DFT results

Zr₂N (space group P4₂/mnm)
functional: GGA-PBEsol
resistivity from phonons at 300 K (in the basal plane): 32.01 μΩ cm
resistivity from phonons at 300 K (along c): 14.19 μΩ cm
electron-phonon coupling constant λ: 0.362
electrons' mean free path at 300 K: 7.207 nm

ε-tantalum nitride (space group P6̄2m), -1.6% biaxial strain in the (0001) plane
functional: GGA-PBEsol
theoretical band gap: 0.00 eV
observed: unstrained TaN (ε, hexagonal, P-62m): band gap 0 eV (a metal, no gap)

CuSn₂GaO₄ (space group C2/m), +3% uniaxial strain along [001], other dimensions held
functional: r²SCAN
energy relative to the unstrained cell: 8.217 meV/atom
uniaxial stress, positive in tension: 6.014 GPa

TaNb₂RuN₄ (space group P3m1)
functional: GGA-PBEsol
lowest optical phonon at the zone centre (negative if imaginary): -184.0 cm⁻¹

PtCuAl₂ (space group P6̄m2)
functional: r2SCAN+rVV10
density of states within about 0.2 eV of the Fermi level: 0.312 states/eV per atom
Drude plasma energy (mean over directions): 6.339 eV
Drude plasma energy (in the basal plane): 5.490 eV
Drude plasma energy (along c): 7.763 eV
resistivity times mean free path, ρλ (mean over directions): 11.48 10⁻¹⁶ Ω m²
resistivity times mean free path, ρλ (in the basal plane): 12.41 10⁻¹⁶ Ω m²

Pt₃Ni₂Au (space group P4/mmm)
functional: LDA
remark: doubtful
volume: 13.6 Å³ per atom

La2Co2SnSi (space group P4mm)
functional: PBEsol+SOC
net moment: 0.24 μB per atom

Cu4PtAl5 (space group P4/mmm)
functional: r²SCAN
energy of formation: -0.35 eV per atom